Calculated properties

ZrV2HfSi4 (#25) (at 4 GPa) was studied in GGA-PBE, where its cell volume per atom equals 15 Å3/atom.

AuAgSn2 (#164) was studied in PET-MAD-S 1.6 (machine-learned potential), where its softest optical mode frequency at q = 0 (negative if unstable) equals 62.78 cm^-1.

PbSiP2 (#156) (-1% biaxial strain in the (0001) plane) was studied in r2SCAN+rVV10, where its calculated minimum direct energy gap equals 1.024 eV.

CuGaS2 (#25) was studied in r²SCAN, where its ρ_calc equals 4.415 g cm⁻³ and its mean nearest-neighbour distance equals 2.288 Å. Measurements on CuGaS2 (chalcopyrite, I-42d) find a density of 4.35 g/cm³.

Within GGA-PBEsol, Sb2WS6 (#41) is found to have a cell volume per atom of 23 Å3/atom.

Within WC, Pb4SnSe5 (#139) (+0.8% uniaxial strain along [001]) is found to have a calculated band-gap energy of 0.2 eV.

Fe5Co2 (#69) (+2.4% biaxial strain in the (001) plane, other dimensions held) was studied in GGA-PBE, where its mean nearest-neighbour distance equals 2.477 Å, its d_min(Fe–first shell) equals 2.470 Å and its maximum distance from Fe to its first-shell neighbors equals 2.523 Å.

NaNiInF6 (#150) was studied in PBE+U, where its calculated band gap on the k-point mesh, which may exceed the true gap (0 if below 0.1 eV) equals 4.31 eV.